Simulation summary

Q: What does PBEsol on HSE06 geometries give for an oxygen-site vacancy next to an oxygen-site vacancy in sapphire (Al2O3) (charge -1, spin 1/2, about Ci symmetry, nucleus: Al with 5 O at 1.88 to 2.01 Å, 2.82 Å from the atom with the most spin, mean of 2 alike) (remark: the isotropic part lacks core polarization)?
A: The isotropic component of the aluminum-27 hyperfine interaction is 420 MHz and the ²⁷Al anisotropic hyperfine constant b (A∥ = a + 2b) is 11.6 MHz.